DFT results

BaPd2Si [Pnma] by GGA-PBEsol → magnetic moment 0.00 μB/atom